Crystal	System	Functional	Remark	Incorporation energy (negative if favourable) [eV]
clean (110) surface of InP	reaction Te (adatom) + P (top layer) → Te (top layer) + P (adatom) (incorporation of an adatom), lateral cell area of 1.47 nm²	RPBE//r2SCAN+rVV10	not checked against measurements	0.16